Calculated properties

At the r2SCAN level, GdTb(PO4)2 (space group I-4m2) shows a minimum P–O interatomic distance of 1.54 angstrom, a minimum Tb–O interatomic distance of 2.33 angstrom and a minimum Gd–O interatomic distance of 2.34 angstrom.
At the r²SCAN+rVV10 level, Br3 La1 N1 Pu1 (space group C2/m) shows a minimum Pu–N interatomic distance of 2.25 angstrom, a minimum La–N interatomic distance of 2.48 angstrom, a minimum Pu–Br interatomic distance of 2.99 angstrom and a minimum La–Br interatomic distance of 3.02 angstrom.